Simulation summary

formula & case & functional & remark & result \\
\hline
non-crystalline In–Ga–Zn oxide with [In]:[Ga]:[Zn] = 1:3:6 & O atom (bonded to 1 In, 1 Ga and 2 Zn; 3.43 Å from the defect) at interstitial H (charge +1; as a hydroxyl; nearest metals Zn at 2.4 Å, Zn at 2.4 Å, Zn at 2.5 Å, Ga at 2.6 Å and Zn at 2.6 Å) & r²SCAN & such values missed their lab check; a learned potential made the glass & C_Q(¹⁷O) 2.59 MHz; η (EFG) 0.69 \\
non-crystalline In–Ga–Zn oxide with [In]:[Ga]:[Zn] = 1:2:1 & O atom (bonded to 1 In and 2 Ga; 2.82 Å from the defect) at an O vacancy (charge +2; the missing O was bonded to 1 In, 1 Ga and 1 Zn; nearest metals Ga at 1.9 Å, Zn at 2.1 Å, In at 3.0 Å, In at 3.1 Å and In at 3.4 Å) & LAK on r²SCAN geometries & such values missed their lab check; a learned potential made the glass; the structure isn't a minimum in HSE06; includes a lasting rearrangement of the glass & C_Q(¹⁷O) 5.51 MHz \\
amorphous Ga2O3 & O atom (bonded to 3 Ga; 3.68 Å from the defect) at interstitial H (charge -1; as H on metal; nearest metals Ga at 1.6 Å, Ga at 2.5 Å, Ga at 3.0 Å, Ga at 3.2 Å and Ga at 3.3 Å) & r²SCAN & such values missed their lab check; a learned potential made the glass; usually not the lowest form at this charge; includes a lasting rearrangement of the glass & C_Q(¹⁷O) 4.14 MHz; η (EFG) 0.22 \\
non-crystalline In–Ga–Zn oxide with [In]:[Ga]:[Zn] = 10:1:1 & O atom (bonded to 2 In and 1 Ga at 1.89 to 2.19 Å), defect-free, quenched sample 5 & LAK on r²SCAN geometries & such values missed their lab check; a learned potential made the glass & C_Q(¹⁷O) 4.47 MHz \\
amorphous InGaZnO$_4$ cooled from the melt at 3 K/ps & O atom (bonded to 2 In, 1 Ga and 1 Zn at 1.85 to 2.30 Å), defect-free, quenched sample 6 & r²SCAN with semicore states & such values missed their lab check; a learned potential made the glass & C_Q(¹⁷O) 1.86 MHz \\
amorphous In-Ga-Zn oxide (In:Ga:Zn = 3:1:2) & O atom (bonded to 1 In and 2 Ga; 3.41 Å from the defect) at interstitial H (charge -1; as H on metal; nearest metals Zn at 1.6 Å, Zn at 1.8 Å, Zn at 3.0 Å, Zn at 3.6 Å and Ga at 3.7 Å) & r²SCAN & such values missed their lab check; a learned potential made the glass; usually not the lowest form at this charge; includes a lasting rearrangement of the glass & C_Q(¹⁷O) 5.11 MHz; η (EFG) 0.80 \\
non-crystalline In–Ga–Zn oxide with [In]:[Ga]:[Zn] = 4:1:1 & O atom (bonded to 2 In, 1 Ga and 1 Zn at 1.97 to 2.26 Å), defect-free, quenched sample 7 & LAK on r²SCAN geometries & such values missed their lab check; a learned potential made the glass & C_Q(¹⁷O) 2.86 MHz \\
a-In-Ga-O (cation ratio In:Ga = 2:1) & O atom (bonded to 3 In at 2.07 to 2.13 Å), defect-free, quenched sample 7 & r²SCAN with semicore states & such values missed their lab check; a learned potential made the glass & C_Q(¹⁷O) 4.37 MHz \\
amorphous In-Ga-Zn oxide (In:Ga:Zn = 2:3:1) & O atom (bonded to 4 In at 2.10 to 2.24 Å), defect-free, quenched sample 5 & LAK on r²SCAN geometries & such values missed their lab check; a learned potential made the glass & C_Q(¹⁷O) -1.44 MHz \\
non-crystalline In–Ga–Zn oxide with [In]:[Ga]:[Zn] = 2:1:1 & O atom (bonded to 1 Ga and 2 Zn; 3.10 Å from the defect) at an O vacancy with one H 2.3 Å away (charge -1; as H on metal; the missing O was bonded to 1 In, 1 Ga and 1 Zn; the metals nearest to the vacant site are Ga at 1.6 Å, In at 1.8 Å, Zn at 2.6 Å, Zn at 2.9 Å and Ga at 3.4 Å) & r²SCAN & such values missed their lab check; a learned potential made the glass; metals trap two of the electrons, and in HSE06 such forms are almost never as stable as charge +1 & C_Q(¹⁷O) 4.24 MHz; η (EFG) 0.86 \\
amorphous In-Ga oxide (In:Ga = 1:5) & O atom (bonded to 1 In and 2 Ga at 1.83 to 2.30 Å), defect-free, quenched sample 8 & LAK on r²SCAN geometries & such values missed their lab check; a learned potential made the glass & C_Q(¹⁷O) 6.06 MHz \\
non-crystalline In–Ga–Zn oxide with [In]:[Ga]:[Zn] = 1:1:2 & O atom (bonded to 1 In, 1 Ga and 1 Zn at 1.82 to 2.06 Å), defect-free, quenched sample 7 & LAK on r²SCAN geometries & such values missed their lab check; a learned potential made the glass & C_Q(¹⁷O) 4.57 MHz \\
a-Ga-Zn-O (cation ratio Ga:Zn = 5:1) & O atom (bonded to 3 Ga at 1.84 to 1.97 Å), defect-free, quenched sample 6 & r²SCAN with semicore states & such values missed their lab check; a learned potential made the glass & C_Q(¹⁷O) 6.36 MHz \\
a-In-Ga-O (cation ratio In:Ga = 1:2) & O atom (bonded to 2 In and 2 Ga; 2.43 Å from the defect) at an O vacancy holding one H (charge +1; as H on metal; the missing O was bonded to 3 In and 1 Ga; nearest metals Ga at 1.9 Å, In at 2.1 Å, In at 2.3 Å, In at 2.7 Å and In at 3.6 Å) & HSE06 on r²SCAN geometries & such values missed their lab check; a learned potential made the glass & C_Q(¹⁷O) 3.16 MHz \\
a-In-Zn-O (cation ratio In:Zn = 1:2) & O atom (bonded to 4 In at 2.06 to 2.25 Å), defect-free, quenched sample 6 & LAK on r²SCAN geometries & such values missed their lab check; a learned potential made the glass & C_Q(¹⁷O) -2.63 MHz \\
non-crystalline In–Ga–Zn oxide with [In]:[Ga]:[Zn] = 5:1:6 & O atom (bonded to 2 In and 1 Zn; 2.77 Å from the defect) at interstitial H (charge -1; as H on metal; nearest metals Zn at 1.6 Å, In at 2.0 Å, In at 3.3 Å, In at 3.3 Å and Zn at 3.4 Å) & LAK on r²SCAN geometries & such values missed their lab check; a learned potential made the glass; usually not the lowest form at this charge & C_Q(¹⁷O) -4.30 MHz \\
a-In-Ga-O (cation ratio In:Ga = 3:1) & O atom (bonded to 3 In and 1 Ga at 2.04 to 2.40 Å), defect-free, quenched sample 5 & r²SCAN with semicore states & such values missed their lab check; a learned potential made the glass & C_Q(¹⁷O) -2.50 MHz \\
non-crystalline In–Ga–Zn oxide with [In]:[Ga]:[Zn] = 5:1:3 & O atom (bonded to 2 In and 1 Zn; to 2 In and 2 Zn without the defect; 2.33 Å from the defect) at an O vacancy holding one H (charge -1; as H on metal; the missing O was bonded to 4 In; nearest metals In at 1.7 Å, In at 1.8 Å, In at 2.2 Å, In at 2.4 Å and Zn at 3.2 Å) & LAK on r²SCAN geometries & such values missed their lab check; a learned potential made the glass; it may ionize in a larger cell; metals trap two of the electrons, and in HSE06 such forms are almost never as stable as charge +1 & C_Q(¹⁷O) 4.50 MHz \\
a-Ga-Zn-O (cation ratio Ga:Zn = 1:5) & O atom (bonded to 1 Ga and 2 Zn; 3.09 Å from the defect) at an O vacancy (charge 0; the missing O was bonded to 1 Ga and 3 Zn; nearest metals Zn at 1.4 Å, Zn at 1.8 Å, Zn at 1.9 Å, Ga at 3.0 Å and Zn at 3.4 Å) & HSE06 on r²SCAN geometries & such values missed their lab check; a learned potential made the glass; includes a lasting rearrangement of the glass & C_Q(¹⁷O) -4.56 MHz \\
a-Ga-Zn-O (cation ratio Ga:Zn = 1:2) & O atom (bonded to 2 Ga and 1 Zn; 1.87 Å from the defect) at interstitial H (charge +1; as a hydroxyl; nearest metals Zn at 2.3 Å, Zn at 2.4 Å, Ga at 2.6 Å, Zn at 2.7 Å and Zn at 3.1 Å) & r²SCAN & such values missed their lab check; a learned potential made the glass; includes a lasting rearrangement of the glass & C_Q(¹⁷O) 4.53 MHz; η (EFG) 0.16 \\
a-In-Zn-O (cation ratio In:Zn = 5:1) & O atom (neighbours In at 2.10 Å (which has 5 O), In at 2.11 Å (6 O), In at 2.19 Å (6 O); 2.38 Å from the defect) at interstitial H (charge -1; as H on metal; nearest metals In at 1.8 Å, In at 2.1 Å, In at 2.8 Å, In at 3.1 Å and In at 3.2 Å) & HSE06 on r²SCAN geometries & such values missed their lab check; a learned potential made the glass; usually not the lowest form at this charge & C_Q(¹⁷O) 4.19 MHz; η (EFG) 0.68 \\
amorphous In-Ga-Zn oxide (In:Ga:Zn = 3:1:1) & O atom (bonded to 2 In and 1 Ga; 3.60 Å from the defect) at interstitial H (charge -1; as H on metal; nearest metals In at 1.8 Å, In at 1.9 Å, In at 3.1 Å, In at 3.3 Å and Ga at 3.4 Å) & r²SCAN & such values missed their lab check; a learned potential made the glass; usually not the lowest form at this charge & C_Q(¹⁷O) 4.16 MHz; η (EFG) 0.31 \\
a-Ga-Zn-O (cation ratio Ga:Zn = 2:1) & O atom (bonded to 3 Ga; 2.63 Å from the defect) at an O vacancy with one H 3.6 Å away (charge -1; as H on metal; the missing O was bonded to 2 Ga and 1 Zn; the metals nearest to the vacant site are Ga at 1.5 Å, Ga at 1.6 Å, Zn at 2.1 Å, Ga at 3.2 Å and Ga at 3.2 Å) & HSE06 on r²SCAN geometries & such values missed their lab check; a learned potential made the glass; metals trap two of the electrons; includes a lasting rearrangement of the glass & C_Q(¹⁷O) 5.11 MHz \\
a-Ga-Zn-O (cation ratio Ga:Zn = 1:1) & O atom (bonded to 2 Ga and 1 Zn; 2.63 Å from the defect) at an O vacancy holding one H (charge -1; as H on metal; the missing O was bonded to 2 Ga and 1 Zn; nearest metals Ga at 1.4 Å, Ga at 2.0 Å, Zn at 2.0 Å, Ga at 3.3 Å and Ga at 3.5 Å) & LAK on r²SCAN geometries & such values missed their lab check; a learned potential made the glass; metals trap two of the electrons; includes a lasting rearrangement of the glass & C_Q(¹⁷O) 5.29 MHz \\
amorphous In-Ga-Zn oxide (In:Ga:Zn = 1:4:1) & O atom (bonded to 1 In and 2 Ga; to 2 In and 1 Ga without the defect; 2.58 Å from the defect) at an O vacancy holding two H (charge 0; as two H on metals; the missing O was bonded to 3 Ga; nearest metals Ga at 2.1 Å, Ga at 2.3 Å, Ga at 2.9 Å, Zn at 3.0 Å and Ga at 3.2 Å) & r²SCAN & such values missed their lab check; a learned potential made the glass; includes a lasting rearrangement of the glass & C_Q(¹⁷O) 3.36 MHz; η (EFG) 0.53 \\
amorphous In-Zn oxide (In:Zn = 1:3) & O atom (bonded to 2 In and 2 Zn; 3.14 Å from the defect) at an O vacancy (charge 0; the missing O was bonded to 1 In and 3 Zn; nearest metals Zn at 1.8 Å, Zn at 1.9 Å, In at 2.2 Å, Zn at 2.8 Å and Zn at 3.4 Å) & LAK on r²SCAN geometries & such values missed their lab check; a learned potential made the glass; the sign means little, as η is near 1 & C_Q(¹⁷O) -1.00 MHz \\
non-crystalline In–Ga–Zn oxide with [In]:[Ga]:[Zn] = 1:1:4 & O atom (neighbours Ga at 1.96 Å (which has 4 O), Zn at 1.97 Å (4 O), Zn at 2.14 Å (4 O), Zn at 2.14 Å (4 O); 1.78 Å from the defect) at an O vacancy (charge +2; the missing O was bonded to 1 Ga and 3 Zn; nearest metals Ga at 1.8 Å, Zn at 2.0 Å, Zn at 2.3 Å, Zn at 2.5 Å and Ga at 2.9 Å) & r²SCAN & such values missed their lab check; a learned potential made the glass & C_Q(¹⁷O) -4.15 MHz; η (EFG) 0.62 \\
amorphous In-Ga-Zn oxide (In:Ga:Zn = 2:1:2) & O atom (bonded to 2 In and 2 Zn; 3.12 Å from the defect) at interstitial H (charge -1; as a hydroxyl; nearest metals Zn at 2.4 Å, Zn at 2.5 Å, In at 2.7 Å, In at 2.9 Å and In at 3.0 Å) & r²SCAN & such values missed their lab check; a learned potential made the glass; it may ionize in a larger cell; metals trap two of the electrons, and in HSE06 such forms are almost never as stable as charge +1; includes a lasting rearrangement of the glass & C_Q(¹⁷O) -1.62 MHz; η (EFG) 0.76 \\
amorphous In-Ga-Zn oxide (In:Ga:Zn = 1:3:2) & O atom (bonded to 1 In and 2 Zn; 3.01 Å from the defect) at an O vacancy (charge 0; the missing O was bonded to 2 In, 1 Ga and 1 Zn; nearest metals In at 1.8 Å, Zn at 1.9 Å, In at 2.3 Å, Zn at 3.2 Å and Ga at 3.2 Å) & LAK on r²SCAN geometries & such values missed their lab check; a learned potential made the glass; includes a lasting rearrangement of the glass & C_Q(¹⁷O) 5.32 MHz \\
amorphous In-Ga-Zn oxide (In:Ga:Zn = 2:1:3) & O atom (bonded to 2 Ga and 1 Zn; 2.94 Å from the defect) at interstitial H (charge -1; as H on metal; nearest metals Zn at 1.7 Å, Ga at 1.8 Å, In at 2.6 Å, Ga at 3.0 Å and Zn at 3.0 Å) & LAK on r²SCAN geometries & such values missed their lab check; a learned potential made the glass; usually not the lowest form at this charge & C_Q(¹⁷O) 5.20 MHz \\
non-crystalline In–Ga–Zn oxide with [In]:[Ga]:[Zn] = 3:2:1 & O atom (bonded to 4 In and 1 Zn; 3.05 Å from the defect) at an O vacancy holding one H (charge -1; as H on metal; the missing O was bonded to 2 In, 1 Ga and 1 Zn; nearest metals Zn at 1.8 Å, Ga at 2.0 Å, In at 2.2 Å, In at 2.6 Å and In at 3.3 Å) & r²SCAN & such values missed their lab check; a learned potential made the glass; it may ionize in a larger cell; metals trap two of the electrons, and in HSE06 such forms are almost never as stable as charge +1; includes a lasting rearrangement of the glass & C_Q(¹⁷O) -2.14 MHz; η (EFG) 0.40 \\
a-In-Ga-O (cation ratio In:Ga = 1:1) & O atom (bonded to 1 In and 2 Ga; 3.46 Å from the defect) at interstitial H (charge +1; as a hydroxyl; nearest metals Ga at 2.4 Å, Ga at 2.4 Å, In at 2.8 Å, In at 2.9 Å and Ga at 3.0 Å) & LAK on r²SCAN geometries & such values missed their lab check; a learned potential made the glass; includes a lasting rearrangement of the glass & C_Q(¹⁷O) 5.99 MHz \\